First-principles data

formula, system, theory, remark, result
baddeleyite (ZrO₂), "Te at the O position, O site in a shell of 3 Zr, mean radius 2.09 Å, charge states +8 and +7 with net moments of 0 μB and 1 μB respectively", DFT-r2SCAN, it has rearranged away from the named sites; one charge is never the lowest (negative U); an unsure charge correction; such energies were too low in their lab check, vertical emission energy if radiative (electron capture at charge +8) 1.19 eV
clean (100)-oriented TiN surface, "reaction IiPr → C9H15N2* + H* (by C-H scission, on the surface's metal atoms; IiPr = 1,3-diisopropylimidazol-2-ylidene), supercell area 1.16 nm², p_gas = 10 Pa", transition-state theory on r2SCAN+rVV10, this method missed its lab check on sticking probabilities; assumes that the H is carried off; crowded by its periodic images, "log10 of the net rate per site in s⁻¹, ignoring competing reactions (150 °C) -6.2; log10 of the net rate per site in s⁻¹, ignoring competing reactions (250 °C) -2.7; log10 of the net rate per site in s⁻¹, ignoring competing reactions (350 °C) -0.6; log10 of the net rate per site in s⁻¹, ignoring competing reactions (450 °C) -0.4"
non-crystalline In–Ga–Zn oxide with [In]:[Ga]:[Zn] = 2:1:1, "In atom (bonded to 7 O; 2.96 Å from the defect) at interstitial H (charge -1; as a hydroxyl; nearest metals Zn at 2.3 Å, In at 2.6 Å, In at 2.7 Å, In at 3.0 Å and In at 3.0 Å)", DFT-r2SCAN, "not checked against measurements; a learned potential made the glass; it may ionize in a larger cell; metals trap two of the electrons, and in HSE06 such forms are almost never as stable as charge +1; without the cell's charged background, about 0.2 eV higher per unit of positive charge; with the core hole its sign may differ", initial-state In 1s binding-energy shift (relative to its element's mean in the defect-free film) 0.12 eV; initial-state In 1s binding-energy shift (relative to the same atom without the defect) 0.34 eV
tetragonal ZrO₂ in P42/nmc with Y at 12.5% and Si at 6.25% of the cation sites and O vacancies at 3.12% of the O sites for charge neutrality, "fully relaxed Zr₂₆Y₄Si₂O₆₂ supercell, one special quasi-random structure", r2SCAN+rVV10, -, effective coordination number of Y 7.3; mean bond length of Y 2.305 Å; effective coordination number of Zr 6.7; mean bond length of Zr 2.152 Å; effective coordination number of Si 4.0; mean bond length of Si 1.647 Å